First-principles data

| compound | system | method | mean distance from B to 3 O neighbours (for the defect's B) [Å] | net spin moment [μB] |
|---|---|---|---|---|
| rock-salt magnesium oxide | v_O–B_Mg center, defect charge +2, Cs point symmetry | DFT (r2SCAN) | 1.407 | 1 |